Calculations on Cl8F4K3Na [I4/mmm] with DFT (PBEsol) yield a formation energy from the elements of -1.40 eV per atom.